Task: estimate the PBE+D3(BJ) result for AsPS3 (P21/c).
Answer: calculated band gap 1.60 eV